{"formula": "tetragonal MnZnMg₁₄O₁₆", "sg": "P4/mmm", "xc": "r²SCAN+U", "hole effective mass along the c axis [m_e]": 1.1}
{"formula": "orthorhombic CdTbFrSe₃", "sg": "Cmcm", "xc": "r²SCAN+rVV10", "hole effective mass along [100] [m_e]": 0.37, "hole effective mass along the c axis [m_e]": 1.4, "b-axis hole effective mass [m_e]": 4.2}
{"formula": "rhombohedral Ag₂CsSbCl₆", "sg": "R3", "xc": "r²SCAN+rVV10", "basal-plane hole effective mass [m_e]": 2.1, "hole effective mass along the c axis [m_e]": 1.4}
{"formula": "Pb4Zr2Sb2O13", "sg": "Imm2", "xc": "DFT-r2SCAN", "hole effective mass along the c axis [m_e]": 1.1, "hole effective mass along [100] [m_e]": 1.6, "b-axis hole effective mass [m_e]": 1.8}
{"formula": "monoclinic RuFeO₄", "sg": "P2₁/c", "xc": "r²SCAN+U", "effective mass of holes at 10° to the a-axis [m_e]": 0.84, "b-axis hole effective mass [m_e]": 1.2, "m* of holes at 10° from the normal to (001) [m_e]": 1.8}
{"formula": "monoclinic Be₂NaF₅", "sg": "C2", "xc": "DFT-r2SCAN", "m* of holes at 5° from the c-axis [m_e]": 3.3, "b-axis hole effective mass [m_e]": 5.7}
{"formula": "tetragonal Ag₂BaSiO₄", "sg": "I4̄2m", "xc": "DFT-r2SCAN", "basal-plane hole effective mass [m_e]": 0.97, "hole effective mass along the c axis [m_e]": 1.8}
{"formula": "Li2AgUBr8", "sg": "P-1", "xc": "r²SCAN+U", "m* of holes at 20° from the normal to (001) [m_e]": 1.6}